Computed values

With r2SCAN+rVV10, we obtain for the band of the skeletal bend at CH bonded to two C and Ir (mixed with the skeletal bend at Ir bonded to four C and O; the 3rd highest in wavenumber of 4 such; one mode per cell) at the reacting site after the step O-H* + Ir(MeCp)(chd) → O-Ir(chd)* + MeCpH (chd = 1,3-cyclohexadiene) on α-cristobalite SiO2(101) with a single-silanol density of 4.9 nm⁻² (lateral cell size 1.6 nm²) (remark: not checked against measurements; the product may have lower forms) an infrared intensity (per cell, field normal to the surface) of 0.1 km/mol.